First-principles data

1. amorphous GaZnO_x (Ga/Zn = 2/1), O atom (neighbours Ga at 1.85 Å (which has 5 O), Zn at 1.93 Å (4 O), Zn at 2.02 Å (4 O)), defect-free, quenched sample 5, 1 eV broadening, energy scale calibrated to ZnO's measured peak: r2SCAN with a full core hole (remark: not checked against measurements; a learned potential made the glass) peak cross-section of the O K-edge absorption (1st of 3 peaks) 1.20 Mb, peak cross-section of the O K-edge absorption (2nd of 3 peaks) 0.53 Mb, peak cross-section of the O K-edge absorption (3rd of 3 peaks) 0.46 Mb